non-crystalline Sb$_{19}$Se$_{47}$S$_{34}$; r²SCAN; DC dielectric constant: 9.885
orthorhombic Ba$_{2}$Ge (space group Pnma, #62), free holes; HSE06 + SOC; thermoelectric power at 900 K and a carrier density of 1e+18 cm⁻³: -23 μV K⁻¹
AgIn2PSe2 (space group I-4m2); r²SCAN+rVV10; isochoric molar heat capacity at 50 K: 60.6 J/(mol K); isochoric molar heat capacity at 100 K: 101.4 J/(mol K); isochoric molar heat capacity at 200 K: 132.0 J/(mol K); isochoric molar heat capacity at 298 K: 141.0 J/(mol K); isochoric molar heat capacity at 600 K: 147.6 J/(mol K); isochoric molar heat capacity at 1000 K: 148.8 J/(mol K)
tetragonal Y$_{2}$MnAuC (space group P4/mmm, #123); r²SCAN; electric field gradient (EFG) V$_{zz}$ at gold nuclei: 8.99 ×10²¹ V/m²; Au-site field-gradient asymmetry parameter: 0.00; modulus of the gold nuclear quadrupole coupling e²Qq/h: 119 MHz; max. NQR freq. (Au): 59.4 MHz
tetragonal Heusler Pt$_{2}$MnGa; r²SCAN + SOC; MAE density: -3.53 MJ/m³; MCA energy: -1.3 meV per magnetic atom
tetragonal Ba$_{4}$AuIn$_{2}$ (space group I4/mmm, #139), Au-197 Moessbauer spectrometry; r²SCAN; Au quadrupole splitting: -0.61 mm/s; electric field gradient (EFG) V$_{zz}$ at gold nuclei: -5.74 ×10²¹ V/m²; Au-site field-gradient asymmetry parameter: 0.00
tetragonal Sr$_{2}$Rh$_{3}$IrSb$_{4}$ (space group P$\bar{4}$m2, #115), Ir-193 Moessbauer spectrometry; r²SCAN; Ir quadrupole splitting: -0.79 mm/s; electric field gradient (EFG) V$_{zz}$ at iridium nuclei: -5.11 ×10²¹ V/m²; Ir-site field-gradient asymmetry parameter: 0.00
orthorhombic CsCoScTe$_{3}$ (space group Cmcm, #63); r²SCAN+rVV10 shifted to the HSE06 gap; α at 589 nm (direct transitions only): 15 per μm; ideal solar conversion efficiency of a 0.5 micron thick PV cell without phonon-assisted absorption: 27.4 %